Calculations on Ca2Pd2Cu (space group Immm) with GGA-PBEsol (remark: without LO-TO splitting) yield a maximum zone-center phonon frequency (no LO-TO splitting) of 224 1/cm.
With HSE, we obtain for ReB2-type ruthenium diboride (space group P6_3/mmc) (+2% [0001] uniaxial strain, lateral dimensions fixed) (remark: doubtful) a density of states within about 0.2 eV of the Fermi energy of 0.223 states/eV per atom.
With OFR2, we obtain for Ca2HfSe4 (space group I4/mmm) an enthalpy of formation of -1.54 eV atom⁻¹.
With HSE, we obtain for Hg3STe2 (space group C2) a calculated direct band gap of 1.580 eV.
Calculations on SrBi2ZrO6 (space group R3) with SevenNet-0 (machine-learned potential) yield a B0 of 67 GPa.
Calculations on MgPbHg2S4 (space group Cm) with GGA-PBEsol yield an average of the 4 shortest interatomic distances from the Pb site of 2.800 Å.
With rVV10, we obtain for 2Ha-tantalum diselenide (+1.6% [1-100] uniaxial strain, lateral dimensions fixed) a density of states within about 0.2 eV of the Fermi energy of 0.877 states/eV per atom, an E(ε) − E(0) of 2.582 meV per atom and a tension-positive uniaxial stress of 2.222 GPa.
Calculations on CSi3 (space group P-6m2) ((0001) biaxial strain, ε = +0.75%) with HSE yield a V/N of 14.9 Å³/atom.